Simulation summary

compound & symmetry & case & method & vacuum work function [eV] \\
\hline
ScNiSn & Pnma & (100) surface, 13.2 Å film & HSE12 & 4.35 \\